tetragonal ordered Rb0.5Na0.25Li0.25Br (P4mm, no. 99) by PET-MAD-S 1.6 (machine-learned potential) (remark: doubtful: the cell and its end members may not have kept one structure) → energy of mixing from RbLiBr2 and RbNaBr2 in the P4/nmm structure 3.785 meV/atom